First-principles data

Sr2AtO6H (P1) / r2SCAN meta-GGA / hole effective mass at 19° from the a axis 4.7 m₀ / effective mass of holes in a direction inclined at 11° to [110] 10 m₀ / valence-band hole effective mass at an angle of 11° to the reciprocal axis c* 11 m₀